Calculated properties

compound; space group; functional; remark; result
Zr3Pt3GeSi2; #44; optB88-vdW; -; mh* (harmonic average over directions) 0.475 mₑ
ZrTiSe3S3; Pm; HSE06+D3(BJ); -; "mh* (harmonic average over directions) 0.480 mₑ; energy of mixing ΔE_mix (reference states: ZrTiS6 and ZrTiSe6, both in space group Pm) 7.851 meV/atom"
Hg3MgZn3Se7; #1; SOGGA; doubtful: the gap is so narrow that the bands may be inverted; mh* (harmonic average over directions) 0.093 mₑ
GeSnTeSe; #8; TASK; doubtful; mh* (harmonic average over directions) 0.146 mₑ
BaMgO2; #129; PBEsol; doubtful; mh* (harmonic average over directions) 1.460 mₑ
HfTiN2O; #107; PBEsol; doubtful; mh* (harmonic average over directions) 0.531 mₑ
KGaC2O6; R-3; PBEsol; doubtful; mh* (harmonic average over directions) 4.101 mₑ
Sr2SiO4; Fddd; HSE06; doubtful; mh* (harmonic average over directions) 2.137 mₑ
Cu2CdSiSTe2Se; #8; PBEsol; doubtful: the gap is so narrow that the bands may be inverted; mh* (harmonic average over directions) 0.207 mₑ
In7PAs6; #160; r2SCAN+D4; doubtful: the gap is so narrow that the bands may be inverted; mh* (harmonic average over directions) 0.052 mₑ
AgInSiSe4; #82; PBEsol; -; "mh* (harmonic average over directions) 0.353 mₑ; polycrystalline shear modulus in the Voigt-Reuss-Hill approximation 19.18 GPa; aggregate Young's modulus Y (VRH) 48.68 GPa; stiffness matrix element C11 52.09 GPa; stiffness matrix element C12 27.54 GPa"
InAlGaP3; Cc; PBEsol; -; "mh* (harmonic average over directions) 0.242 mₑ; polycrystalline shear modulus in the Voigt-Reuss-Hill approximation 42.55 GPa; aggregate Young's modulus Y (VRH) 108.2 GPa; ω_max(Γ) of the simulation cell 432.8 cm-1; energy of mixing ΔE_mix (reference states: InAl2P3 and InGa2P3, both in space group Cc) 1.946 meV/atom; Poisson's ratio from the Hill-averaged bulk and shear moduli 0.272"
CuHg2GaTeS3; #8; HSE06; -; "mh* (harmonic average over directions) 0.228 mₑ; energy of mixing ΔE_mix (reference states: CuHg2GaTe4 and CuHg2GaS4, both in space group I-42m) 26.19 meV/atom"
CsZnSb; #187; PBEsol; -; "mh* (harmonic average over directions) 0.110 mₑ; polycrystalline shear modulus in the Voigt-Reuss-Hill approximation 17.46 GPa; aggregate Young's modulus Y (VRH) 43.03 GPa; stiffness matrix element C11 71.19 GPa; stiffness matrix element C12 23.84 GPa"
Ag2InGaO4; #187; r2SCAN+D3(BJ); doubtful; mh* (harmonic average over directions) 1.257 mₑ
Na3TaSSe3; #160; PBEsol; doubtful; mh* (harmonic average over directions) 3.938 mₑ
Mg2ZnCd3Se3Te3; Cm; r2SCAN; -; "mh* (harmonic average over directions) 0.296 mₑ; ω_max(Γ) of the simulation cell 242.4 cm-1; energy of mixing ΔE_mix (reference states: MgCdSeTe and ZnCdSeTe, both in space group R3m) 0.366 meV/atom"
CsYCdCl6; P312; LDA; doubtful; mh* (harmonic average over directions) 5.849 mₑ
Zn3CdO2Se2; C2; r2SCAN; -; "mh* (harmonic average over directions) 1.901 mₑ; ω_max(Γ) of the simulation cell 460.8 cm-1"
CsRbZnSe; F-43m; PBEsol+D3(BJ); -; "mh* (harmonic average over directions) 0.807 mₑ; polycrystalline shear modulus in the Voigt-Reuss-Hill approximation 9.61 GPa; aggregate Young's modulus Y (VRH) 24.84 GPa; stiffness matrix element C11 25.10 GPa; stiffness matrix element C12 17.43 GPa"
CsIrS2; #160; PBEsol; -; "mh* (harmonic average over directions) 0.873 mₑ; polycrystalline shear modulus in the Voigt-Reuss-Hill approximation 41.92 GPa; aggregate Young's modulus Y (VRH) 106.6 GPa; stiffness matrix element C11 164.1 GPa; stiffness matrix element C12 57.49 GPa"
Na5LiTePo2; #44; optB86b-vdW; doubtful; mh* (harmonic average over directions) 0.566 mₑ
Sc2O2Se; P-3m1; r2SCAN+rVV10; -; mh* (harmonic average over directions) 0.490 mₑ
NaAgPtF6; #149; rev-vdW-DF2; doubtful; mh* (harmonic average over directions) 6.460 mₑ
CaHgSe2; #166; GLLB-SC; -; mh* (harmonic average over directions) 0.463 mₑ
BaAgPO4; #82; PBEsol; doubtful; mh* (harmonic average over directions) 6.880 mₑ
Rb2HfCl4Br2; #139; GAM; doubtful; mh* (harmonic average over directions) 1.578 mₑ
Ca2ThTeS3; Amm2; r2SCAN+D3(BJ)-ATM; -; "mh* (harmonic average over directions) 0.775 mₑ; ω_max(Γ) of the simulation cell 272.5 cm-1; energy of mixing ΔE_mix (reference states: Ca2ThTe4 and Ca2ThS4, both in space group Cmmm) 6.433 meV/atom"
LaBiIn2O6; #44; SCAN; doubtful; mh* (harmonic average over directions) 3.750 mₑ
Al4TeS3; Cm; r2SCAN+D3(BJ)-ATM; doubtful; mh* (harmonic average over directions) 0.452 mₑ
MgZn3STe3; #25; r2SCAN; doubtful; mh* (harmonic average over directions) 0.407 mₑ
Rb2TlInO4; P2/m; TM; doubtful; mh* (harmonic average over directions) 1.240 mₑ